Computed values

Compound & System & Theory & Remark & Result \\
\hline
V_Si near the interface of SiO2 on the polar faces of 4H-SiC & 0.7 Å into the 4H-SiC from interface 1, the Si face, (0001), of 4H-SiC against SiO2, at a site bonded to 3 C + 1 O & HSE06 hybrid DFT & one site in one model; not converged with the cell's size; this method missed its lab check & optical transition level for charge -2 → -3 above EV of 4H-SiC 3.26 eV; structural relaxation energy after vertical charging, q = -2 to q = -3 0.43 eV; optical transition level for charge -3 → -2 above EV of 4H-SiC 2.42 eV; structural relaxation energy after vertical charging, q = -3 to q = -2 0.41 eV; offset ΔQ of the potential energy minima in the configuration coordinate diagram, -2/-3 1.0 amu^½ Å \\
a C dangling bond (backed by three Si) near the interface of Al2O3 on 4H-SiC(0001) & 1.1 Å into the 4H-SiC from interface 2, the C face, (000-1), of 4H-SiC against Al2O3 & HSE06 hybrid DFT & one site in one model; one charge is only metastable; this method failed its lab check & optical transition level for charge +1 → 0 above EV of 4H-SiC 0.37 eV; structural relaxation energy after vertical charging, q = +1 to q = 0 0.49 eV; offset ΔQ of the potential energy minima in the configuration coordinate diagram, +1/0 1.2 amu^½ Å \\